Within r2SCAN meta-GGA, the titanium-carbon pair (Ti_Si–C_i) in 4H-silicon carbide (4H polytype, charge 0, Cs symmetry, local vibrational mode: the 3rd highest of 3, mostly of atoms other than the defect's C, in a phonon gap) (remark: its lab check passed, but had no case like this) is found to have an isotope shift of the harmonic wavenumber (¹³C in place of ¹²C at the defect's C) of -1.1 cm-1 and an isotope shift of the harmonic wavenumber (¹³C in place of ¹²C at a C 1.34 Å from the defect's C) of -14.6 cm-1.
Within r2SCAN meta-GGA, Sn on Si's site next to interstitial N in diamond cubic Si [Fd-3m] (charge -1, Cs symmetry, local vibrational mode: the highest of 3) is found to have an isotope shift of the harmonic wavenumber (¹⁵N in place of ¹⁴N at the defect's N) of -24.6 cm-1.
Within r2SCAN meta-GGA, Ba on Hf's site next to interstitial H in monoclinic HfO2 [P21/c] (charge -1, C1 symmetry, local vibrational mode: the highest of 2, mainly a stretch of O-H) is found to have an isotope shift of the harmonic wavenumber (D in place of the defect's H) of -967.6 cm-1, a harmonic H/D wavenumber ratio (D in place of the defect's H) of 1.375 and an isotope shift of the harmonic wavenumber (¹⁸O in place of ¹⁶O at an O 0.97 Å from the defect's H) of -11.2 cm-1.
Within r2SCAN meta-GGA, carbon incorporated on the oxygen sublattice (C_O) in α-alumina (charge +3, C1 symmetry, local vibrational mode: the highest of 2) (remark: its lab check passed, but had no case like this) is found to have an isotope shift of the harmonic wavenumber (¹³C in place of ¹²C at the defect's C) of -25.6 cm-1 and an isotope shift of the harmonic wavenumber (¹⁸O in place of ¹⁶O at an O 1.42 Å from the defect's C) of -13.4 cm-1.
Within r2SCAN meta-GGA, C on Si's site next to Hf on Si's site in β-Si3N4 [P63/m] (charge +1, C1 symmetry, local vibrational mode: the 2nd highest of 3) is found to have an isotope shift of the harmonic wavenumber (¹³C in place of ¹²C at the defect's C) of -30.7 cm-1.
The carbon-gallium pair (C_Si–Ga_Si) in α-quartz silica [P3_221] (charge 0, C1 symmetry, local vibrational mode: the highest of 2, mainly a stretch of O-C) was studied in r2SCAN meta-GGA (remark: its lab check passed, but had no case like this), where its isotope shift of the harmonic wavenumber (¹³C in place of ¹²C at the defect's C) equals -42.7 cm-1 and its isotope shift of the harmonic wavenumber (¹⁸O in place of ¹⁶O at an O 1.24 Å from the defect's C) equals -25.7 cm-1.
Within r2SCAN meta-GGA, As on N's site next to interstitial H in wurtzite GaN [P63mc] (charge +1, Cs symmetry, local vibrational mode: the 4th highest of 4, mostly of atoms other than the defect's H, in a phonon gap) (remark: its lab check passed, but had no case like this) is found to have an isotope shift of the harmonic wavenumber (D in place of the defect's H) of -10.2 cm-1, a harmonic H/D wavenumber ratio (D in place of the defect's H) of 1.026 and an isotope shift of the harmonic wavenumber (¹⁵N in place of ¹⁴N at an N 1.03 Å from the defect's H) of -8.6 cm-1.